{"formula": "monoclinic Sc3PdAg3O8", "sg": "C2/m", "case": "Cd(Ag) (site 2 of 2), 1 in 6", "xc": "DFT-r2SCAN", "net magnetic moment of the simulation cell (spin only) [μB]": 1, "maximum local spin moment [μB]": 0.306}
{"formula": "monoclinic GaAlAsSb", "sg": "Cm", "xc": "DFT-PBEsol", "DOS within ~0.2 eV of EF [states/eV per atom]": 0.354, "mean Fermi velocity ⟨vF⟩ [10⁵ m/s]": 9.794}
{"formula": "Sn3Si2", "sg": "Imma", "xc": "DFT-PBEsol", "calculated band gap Eg [eV]": 0.00}
{"formula": "trigonal In5GaTeSe5", "sg": "P3m1", "xc": "PBEsol+D3(BJ)", "calculated HOMO-LUMO gap [eV]": 0.193}
{"formula": "tetragonal cadmium diarsenide", "sg": "I4122", "case": "Na(Cd), 1 in 8", "xc": "DFT-PBEsol", "ΔE_sub [eV]": 0.14}
{"formula": "orthorhombic Mg5MnPt6(001) slab", "sg": "Immm", "case": "6.2 Å film", "xc": "DFT-PBEsol", "spin polarization P close to the Fermi level [%]": 0.64, "maximum local spin moment [μB]": 3.674}
{"formula": "monoclinic La3Y2ScTe6", "sg": "C2/m", "case": "neutral V(Te) (next to 3 La, 2 Sc and 1 Y), 36-atom cell, from the pure elements", "xc": "DFT-PBEsol", "E_form [eV]": 3.76}
{"formula": "tetragonal Nb5Se4", "sg": "I4/m", "case": "Zr(Nb) (12-fold site), 1 in 15", "xc": "GFN1-xTB (tight binding)", "DOS within ~0.4 eV of EF [states/eV per atom]": 1.471}
{"formula": "rhombohedral BaMg2Ag4Zn", "sg": "R-3m", "xc": "DFT-HSE06", "remark": "doubtful: it includes the strain energy of another functional's geometry", "formation energy per atom [eV atom⁻¹]": -0.14}
{"formula": "monoclinic BaSrCa2Pt", "sg": "P2/m", "case": "Zr(Ca), 1 in 12", "xc": "DFT-r2SCAN", "DOS within ~0.4 eV of EF [states/eV per atom]": 0.834}
{"formula": "monoclinic Li2TaO3(010) slab", "sg": "C2/m", "case": "4.4 Å film", "xc": "DFT-HSE06", "γ_surf [J/m^2]": 2.00}
{"formula": "monoclinic CdZn3S3Te", "sg": "Cm", "case": "N(S) (site 3 of 3), 1 in 12", "xc": "DFT-PBEsol", "ΔE_sub [eV]": 2.38}
{"formula": "Ge2As2Te5", "sg": "P-3m1", "case": "W substituting for As, 1 in 8", "xc": "r2SCAN50", "calculated widest band gap in the vicinity of the Fermi level [eV]": 1.786, "calculated HOMO-LUMO gap [eV]": 1.786, "net magnetic moment of the simulation cell (spin only) [μB]": 3, "maximum local spin moment [μB]": 2.246}
{"formula": "YScIr", "sg": "Pnma", "case": "(001) surface, 8.6 Å film", "xc": "vdW-DF3-opt2", "work function Φ [eV]": 3.27}
{"formula": "orthorhombic Zr4C2NO", "sg": "Cmmm", "xc": "DFT-r2SCAN", "average volume per atom [Å³/atom]": 12.6}
{"formula": "Zr2PtPdAl2", "sg": "P-6m2", "case": "Au substituting for Pd, 1 in 6", "xc": "PET-MAD-S 1.6 (machine-learned potential)", "ΔE_sub [eV]": 0.16}